Computed values

With r2SCAN+rVV10, we obtain for cubic Br6Cs2Re (Fm-3m) a distance to the next valence band of its spin of 0.13 eV.

With r2SCAN meta-GGA, we obtain for triclinic AgF11NaZr2 (P-1) an other spins edge below the valence band top of 0.21 eV and an other spins edge above the conduction band bottom of 4.28 eV.

With r2SCAN+U+rVV10, we obtain for monoclinic ClIMn (P21/c) a hole mass (along c) of 1.4 m_e and a hole mass (along b) of 2.6 m_e.

Calculations on orthorhombic KO2 (Immm) with r2SCAN meta-GGA yield a magnetisation of 0.23 T.

With r2SCAN meta-GGA, we obtain for tetragonal AsPPd2Sr (I4mm) a permittivity at 633 nm (ε1) of 0.31 and a permittivity at 633 nm (ε2) of 15.

With r2SCAN meta-GGA, we obtain for monoclinic La3PtRh (P21/m) a resistivity times mean free path along worst axis of 37.1 ×10⁻¹⁶ Ω m².

With r2SCAN meta-GGA, we obtain for ScRh2Si (Cmcm) a states at the Fermi level per eV per atom of its element (Sc 3d) of 0.37, a states at the Fermi level per eV per atom of its element (Rh 4d) of 0.41 and a states at the Fermi level per eV per atom of its element (Si 3p) of 0.24.

With r2SCAN+rVV10, we obtain for triclinic Al2CdSeTe3 (P1) an electron mass (at 5° from [110]) of 0.18 m_e, an electron mass (at 6° from [1−10]) of 0.23 m_e and an electron mass (at 3° from the normal to the ab plane) of 0.46 m_e.